Simulation summary

According to B2GP-PLYP-D3(BJ)//ωB97X-D3(BJ), gaseous Ni(OH)(hfac) (name: (hexafluoroacetylacetonato)(hydroxo)nickel) (remark: the singlet is spin-contaminated, so the true gap is probably about twice this) has a relative electronic energy of the singlet (triplet = 0) of 0.52 eV.